{"compound": "4H-SiC", "system": "Si-site vacancy adjacent to O substituting for C, 4H polytype, charge 0, spin 1, on the hexagonal site of C and the quasi-cubic site of Si, about Cs symmetry, nucleus: Si with 4 C at 1.82 to 1.90 Å, 1.82 Å from the atom with the most spin, mean of 2 alike, the higher in isotropic coupling's size of 2 such", "method": "HSE06", "remark": "the isotropic part lacks core polarization", "isotropic ²⁹Si hyperfine coupling a [MHz]": 14.5, "axial ²⁹Si hyperfine coupling b (A∥ = a + 2b) [MHz]": 0.14}
{"compound": "Si", "system": "substitutional Ag dopant, charge 0, spin 1/2, about Cs symmetry, nucleus: Si with 4 Si at 2.35 to 2.37 Å, 2.35 Å from the atom with the most spin, mean of 2 alike", "method": "r2SCAN on HSE06 geometries", "remark": "not the lowest state that a search found; not HSE06's ground state; may be spin-contaminated; sensitive to the k-mesh; rough, as it's sensitive to the k-mesh; the isotropic part lacks core polarization", "isotropic ²⁹Si hyperfine coupling a [MHz]": 17.6, "axial ²⁹Si hyperfine coupling b (A∥ = a + 2b) [MHz]": 3.27}
{"compound": "alpha-quartz SiO2", "space_group": "P3221", "system": "C on Si's site next to Ge on Si's site, charge -1, spin 1/2, about C1 symmetry, nucleus: Si with 4 O at 1.58 to 1.63 Å, 3.25 Å from the atom with the most spin", "method": "DD-PBE0 on HSE06 geometries", "remark": "this charge is never the stable one; the isotropic part lacks core polarization", "isotropic ²⁹Si hyperfine coupling a [MHz]": -25.5, "axial ²⁹Si hyperfine coupling b (A∥ = a + 2b) [MHz]": -1.39}
{"compound": "beta-Si3N4", "system": "interstitial Au, charge -2, spin 1/2, about Cs symmetry, nucleus: Si with 4 N at 1.69 to 1.75 Å, 3.17 Å from the atom with the most spin, mean of 2 alike", "method": "r2SCAN on HSE06 geometries", "remark": "this charge is never the stable one; the isotropic part lacks core polarization", "isotropic ²⁹Si hyperfine coupling a [MHz]": -59.4, "axial ²⁹Si hyperfine coupling b (A∥ = a + 2b) [MHz]": -3.00}